First-principles data

HF-modified H:Si0.5Ge0.5(100)-(2×1) (2.4 added HF/nm², originally one H per dimer atom), recoil ejection of F from the surface, PKA: outermost F with 1 F–Si bond to the surface, direction: outward normal, cell: 1.22 nm², temperature: 0 K by r2SCAN molecular dynamics (remark: not checked against measurements; may be off, as the trajectory didn't conserve energy well) -> estimated kinetic energy of outward center-of-mass motion of escaped F3Si for a recoil of 5.374 eV 0.02 eV